With r2SCAN+SOC, we obtain for a (1 1 0)-oriented surface of TiTaIr₂ [P4/mmm, No. 123] (10.2 Å slab) a WF of 4.56 eV. Calculations on a slab model of the (112̄0) surface of Sm₂CN₂O₂ (approximately 10 Å thick, with Y on the outermost Sm sites) with DFT (PBEsol) yield a mean NN distance of 1.777 Å, a vertical distance between the top and bottom atoms of 7.524 Å and a nearest-neighbour distance from a substitution site to the rest of the slab of 2.126 Å. Calculations on the (110) surface of Nb5V [C2/m] (12.2 Å film) with DFT-LDA yield a WF of 3.37 eV. With BEEF-vdW, we obtain for BaCa3Zn4Sn4 [Cm] a density of electronic states g(E) within roughly 0.4 eV on either side of the Fermi level of 0.175 states/eV per atom. With PBEsol+DMFT, we obtain for a (1 1 0)-oriented surface of Ni₈Cu [I4/mmm, No. 139] (10.4 Å slab) a largest paramagnetic-state d-shell local moment at long times of 0.740 μB, a largest unscreened (instantaneous) d-shell local moment of 1.038 μB and a quasi-particle mass in units of the bare band mass of 3.507. With DFT (PBEsol), we obtain for NbPd₂ [Immm, No. 71] a volume of 15.3 A^3/atom. Calculations on the (111) surface of Ca8Rh [Fm-3m] (19.1 Å film) with PET-OMat-S (machine-learned potential) yield an E_surf of 0.29 J m-2. Calculations on lead substituting for tin in D019 Ti₃Sn [P6₃/mmc, No. 194] (1 out of 6) with DFT (r2SCAN) yield a lattice parameter a of 5.903 Å, a cell parameter along the c axis of 4.759 Å, a ⟨d⟩ from the doped site to its 12 NNs of 2.973 Å and a ΔV_atom/V_atom of 0.525 %. With DFT (r2SCAN), we obtain for Sc substituting for Ti in TiIr2Ga [P4/mmm] (1 in 8) a density of electronic states g(E) within roughly 0.4 eV on either side of the Fermi level of 0.372 states/eV per atom. Calculations on a (1 1 0)-oriented surface of Zr₂NbIn [P4/mmm, No. 123] (5.0 Å slab) with PET-OMAD-S (machine-learned potential) yield an E_surf of 1.58 J m-2. With DFT (r2SCAN), we obtain for a (1 1 0)-oriented surface of TiVC [I4₁md, No. 109] (4.3 Å slab) a density of electronic states g(E) within roughly 0.2 eV on either side of the Fermi level of 0.618 states/eV per atom. Calculations on a (1 1 0)-oriented surface of ordered Mg₀.₂Cd₀.₈O [I4/mmm, No. 139] (6.9 Å slab) with DFT (r2SCAN) yield a CBM depth below vacuum of 4.22 eV.